Computed values

Q: What does DFT-HSE06 give for LaYCu4Si4 (lanthanum yttrium copper silicide) in Cmmm, no. 65?
A: The formation energy is -0.6 eV/atom.

Q: What does PET-OMat-S (machine-learned potential) give for ScAgHfSe4 (scandium silver hafnium selenide) in Imma, no. 74?
A: The formation energy is -1.2 eV/atom.